crystal; functional; remark; result
adsorbed AlH2(CH3) on the Al-terminated γ-TiAl(110) surface; detailed balance with unit sticking on optB88-vdW//rev-vdW-DF2; the same calculation in rev-vdW-DF2 missed its lab check on binding energies; "log10 of the thermal desorption rate constant k_des in s⁻¹ at 200 °C -2.9; log10 of the thermal desorption rate constant k_des in s⁻¹ at 300 °C 0.6; log10 of the thermal desorption rate constant k_des in s⁻¹ at 400 °C 3.0"
electron-impact cracking of WSCl3 gas to WCl3⁺ + S + 2e⁻; PBE0-D3(BJ)//ωB97X-D3(BJ); "not checked against measurements; a ground state's spin is unsure"; thermochemical threshold at 0 K 13.13 eV